DFT-PBEsol run on Cr3Se4 (C2/m), cell parameters taken from Ni3Se4 finished: average nearest-neighbor distance = 2.405 Å, mean first-shell distance ⟨R⟩ for the Cr site = 2.474 Å
DFT-PBE run on CdSe, atomically thin sheet finished: average nearest-neighbor distance = 2.571 Å, thickness t measured between outermost atomic centres = 0.297 Å, lattice parameter a = 4.424 Å, mean distance d_avg of the 3 nearest atoms from the Cd site = 2.571 Å
DFT-PBE run on InGa3As4 (R3m), on the lattice of InGa3P4 finished: average nearest-neighbor distance = 2.407 Å, mean distance d_avg of the 4 nearest atoms from the As site = 2.437 Å
DFT-r2SCAN run on MgCdZnO3 (P21), +3% biaxial strain in the (001) plane, other dimensions held finished: average nearest-neighbor distance = 2.051 Å, shortest Mg–X distance (X in the first shell) = 2.007 Å, longest Mg–neighbour distance in the first coordination sphere = 2.029 Å
DFT-PBEsol run on PbSrZr2O6 (P4/mmm), on the lattice of CaSrZr2O6 finished: average nearest-neighbor distance = 2.224 Å, mean distance d_avg of the 12 nearest atoms from the Pb site = 2.936 Å
DFT-PBEsol run on ordered Sn0.0625Ge0.1875Si0.75 (Cm), (100) in-plane biaxial strain of +2.4%, no out-of-plane cell relaxation finished: average nearest-neighbor distance = 2.404 Å, shortest Ge–X distance (X in the first shell) = 2.407 Å, longest Ge–neighbour distance in the first coordination sphere = 2.480 Å
DFT-PBEsol run on B2 AgZn, uniaxially strained by +2.25% along [110], zero transverse strain (remark: doubtful: the k-mesh, or the interpolation on it, may be too coarse) finished: average nearest-neighbor distance = 2.698 Å, shortest Ag–X distance (X in the first shell) = 2.698 Å, longest Ag–neighbour distance in the first coordination sphere = 2.738 Å
DFT-PBE run on Al2Zn (P-3m1), (0001) in-plane biaxial strain of -3%, no out-of-plane cell relaxation finished: average nearest-neighbor distance = 2.741 Å, shortest Zn–X distance (X in the first shell) = 2.741 Å